Computed values

willemite-II silicon nitride (biaxially strained by +3% in the (001) plane, cell otherwise fixed) was studied in DFT (PBEsol), where its E(ε) − E(0) equals 29.81 meV per atom and its half-trace of the in-plane stress tensor (compression negative) equals 15.72 GPa.
monoclinic Zr2CN [C2/m, #12] (under uniaxial strain of -1.6% in the [010] direction) was studied in MACE-MPA-0 (machine-learned potential), where its E(ε) − E(0) equals 4.040 meV per atom and its σ (uniaxial, tension positive) equals -6.333 GPa.
orthorhombic LaAu [Cmcm, #63] ([100]–[001] shear strain: +6.75%) was studied in PET-OMAD-S (machine-learned potential) (remark: doubtful: it relaxed to a cell whose proportions differ from the given one's by over 8%), where its E(ε) − E(0) equals 8.820 meV per atom and its shearing stress (τ) equals 1.676 GPa.
Within MACE-MPA-0 (machine-learned potential), monoclinic Ag2GeO2 [C2/c, #15] (ε = +3% along [001], all other strain components zero) is found to have an E(ε) − E(0) of 4.529 meV per atom and a σ (uniaxial, tension positive) of 2.730 GPa.
tetragonal CoNi6Cu [P4/mmm, #123] (under uniaxial strain of +0.8% in the [001] direction) was studied in MACE-MPA-0 (machine-learned potential), where its E(ε) − E(0) equals 0.345 meV per atom and its σ (uniaxial, tension positive) equals 1.256 GPa.
tetragonal zirconium germanate [I41/a, #88] (ε = +2.25% along [001], all other strain components zero) was studied in SevenNet-l3i5 (machine-learned potential), where its E(ε) − E(0) equals 4.468 meV per atom and its σ (uniaxial, tension positive) equals 5.642 GPa.
Within PET-MAD-S 1.6+D3(BJ) (machine-learned potential), cubic ordered Al0.25Ga0.75Sb [P-43m, #215] (under uniaxial strain of -2.4% in the [111] direction) is found to have an E(ε) − E(0) of 4.438 meV per atom and a σ (uniaxial, tension positive) of -2.130 GPa.
Within r2SCAN+D3(BJ), trigonal SnPt2S3Se3 [P3m1, #156] (ε = +1.5% along [11-20], all other strain components zero) is found to have an E(ε) − E(0) of 2.422 meV per atom and a σ (uniaxial, tension positive) of 2.486 GPa.
orthorhombic ordered Si0.5Ge0.5 [Ama2, #40] (under uniaxial strain of +1.6% in the [100] direction) was studied in Tersoff (force field), where its E(ε) − E(0) equals 2.427 meV per atom and its σ (uniaxial, tension positive) equals 2.296 GPa.
Within SevenNet-l3i5 (machine-learned potential), cubic tungsten trioxide (ε = -4.5% along [001], all other strain components zero) is found to have an E(ε) − E(0) of 61.87 meV per atom and a σ (uniaxial, tension positive) of -32.70 GPa.
Within PET-MAD-S 1.6 (machine-learned potential), Si2CGe [Pmn21] (+1.5% biaxial strain in the (001) plane, other dimensions held) is found to have an E(ε) − E(0) of 6.552 meV per atom and a half-trace of the in-plane stress tensor (compression negative) of 4.559 GPa.
Within PET-OMat-S+D3(BJ) (machine-learned potential), monoclinic InGaO3 [Cm, #8] ((001) in-plane biaxial strain of +1.2%) is found to have an E(ε) − E(0) of 2.097 meV per atom and a half-trace of the in-plane stress tensor (compression negative) of 2.127 GPa.
trigonal ordered Hf0.25Zr0.25Ti0.5S2 [P3m1, #156] (biaxially strained by +4.5% in the (0001) plane, cell otherwise fixed) was studied in PBE+D3(BJ), where its E(ε) − E(0) equals 37.39 meV per atom and its half-trace of the in-plane stress tensor (compression negative) equals 6.457 GPa.
tetragonal Fe2CoNi [P4/mmm, #123] ((001) in-plane biaxial strain of -1.5%) was studied in PET-OMat-S (machine-learned potential), where its E(ε) − E(0) equals 2.783 meV per atom and its half-trace of the in-plane stress tensor (compression negative) equals -2.310 GPa.
Within DFT (PBEsol), MgAl2S2Se2 [I41md] (+1.2% biaxial strain in the (001) plane) is found to have an E(ε) − E(0) of 1.272 meV per atom and a half-trace of the in-plane stress tensor (compression negative) of 0.866 GPa.
Within PBE+D3(BJ), monoclinic HfSnSe4 [C2/m, #12] (biaxially strained by +3.6% in the (100) plane, cell otherwise fixed) is found to have an E(ε) − E(0) of 24.51 meV per atom and a half-trace of the in-plane stress tensor (compression negative) of 4.097 GPa.
Within MACE-MPA-0 (machine-learned potential), tetragonal CuBiOTe [P4/nmm, #129] (biaxially strained by +1% in the (001) plane, cell otherwise fixed) is found to have an E(ε) − E(0) of 1.803 meV per atom and a half-trace of the in-plane stress tensor (compression negative) of 1.382 GPa.
cubic ordered Ba0.5Sr0.5Zr0.5Ti0.5O3 [F-43m, #216] ((001) in-plane biaxial strain of -2%) was studied in r2SCAN meta-GGA, where its E(ε) − E(0) equals 13.75 meV per atom and its half-trace of the in-plane stress tensor (compression negative) equals -8.242 GPa.
Within SevenNet-0 (machine-learned potential), orthorhombic TaNb5N6 [Imm2, #44] (under uniaxial strain of -2% in the [001] direction) is found to have an E(ε) − E(0) of 5.084 meV per atom and a σ (uniaxial, tension positive) of -7.378 GPa.
Within PET-OMat-S (machine-learned potential), rhombohedral ordered ZnSe0.875Te0.125 [R3m, #160] (under uniaxial strain of -1.5% in the [0001] direction) is found to have an E(ε) − E(0) of 1.506 meV per atom and a σ (uniaxial, tension positive) of -1.329 GPa.
orthorhombic ordered Sn0.5Ge0.5O2 [Pmn21, #31] ((001) in-plane biaxial strain of -2.4%) was studied in rigid-ion Morse (force field), where its E(ε) − E(0) equals 15.74 meV per atom and its half-trace of the in-plane stress tensor (compression negative) equals -10.10 GPa.
monoclinic Pb2ScTaS6 [C2/m, #12] (under uniaxial strain of +0.5% in the [100] direction) was studied in PET-OMat-S (machine-learned potential), where its E(ε) − E(0) equals 0.129 meV per atom and its σ (uniaxial, tension positive) equals 0.359 GPa.
Within rSCAN, RbCdSb [P4/nmm] (+1.2% biaxial strain in the (001) plane) is found to have an E(ε) − E(0) of 1.359 meV per atom and a half-trace of the in-plane stress tensor (compression negative) of 0.530 GPa.
rhombohedral cadmium metastannate [R32, #155] (under uniaxial strain of +2.25% in the [1-100] direction) was studied in DFT (PBEsol), where its E(ε) − E(0) equals 2.470 meV per atom and its σ (uniaxial, tension positive) equals 2.787 GPa.
rhombohedral WTi3C4 [R-3m, #166] (biaxially strained by +2% in the (0001) plane, cell otherwise fixed) was studied in GFN1-xTB (tight binding), where its E(ε) − E(0) equals 15.11 meV per atom and its half-trace of the in-plane stress tensor (compression negative) equals 11.94 GPa.
monoclinic ordered Mg0.125Zn0.875O [C2/m, #12] ((001) in-plane biaxial strain of +0.5%) was studied in rigid-ion Morse (force field), where its E(ε) − E(0) equals 0.519 meV per atom and its half-trace of the in-plane stress tensor (compression negative) equals 1.802 GPa.
wurtzite indium phosphide (under uniaxial strain of +2% in the [0001] direction) was studied in GFN1-xTB (tight binding), where its E(ε) − E(0) equals 3.271 meV per atom and its σ (uniaxial, tension positive) equals 2.009 GPa.
Within PET-OMat-S (machine-learned potential), rhombohedral PtNi2Cu4 [R3m, #160] (ε = +2% along [0001], all other strain components zero) is found to have an E(ε) − E(0) of 4.108 meV per atom and a σ (uniaxial, tension positive) of 5.258 GPa.
rutile TiO2 [P42/mnm] (+1% uniaxial strain along [100]) was studied in DFT (PBEsol), where its E(ε) − E(0) equals 0.366 meV per atom and its σ (uniaxial, tension positive) equals 1.334 GPa.
tetragonal ordered In0.5Ga0.5Te [I4/mcm, #140] ((001) in-plane biaxial strain of +2.4%) was studied in DFT (PBEsol), where its E(ε) − E(0) equals 4.975 meV per atom and its half-trace of the in-plane stress tensor (compression negative) equals 1.150 GPa.
tetragonal GdYSi4 [I-4m2, #119] ([001]–[100] shear strain: +2.25%) was studied in MACE-MPA-0 (machine-learned potential), where its E(ε) − E(0) equals 1.227 meV per atom and its shearing stress (τ) equals 0.919 GPa.
In2Ga3AlSb6 [P3m1] (+0.5% biaxial strain in the (0001) plane) was studied in PET-MAD-S 1.6 (machine-learned potential), where its E(ε) − E(0) equals 0.525 meV per atom and its half-trace of the in-plane stress tensor (compression negative) equals 0.528 GPa.